Crystal  Space group  System  Theory  Mean atomic volume [Å3/atom]
double perovskite Cs$_2$LiLuCl$_6$  -  -  PET-OMat-S (machine-learned potential)  29
ScInAl$_2$O$_6$  P-3m1  -  mBEEF  11
PtNi  R-3m  ε$_{biax}$ = -1% in the (11-20) plane  MEAM (force field)  13
Cu2B2STeSe2  C2  -  optPBE-vdW  18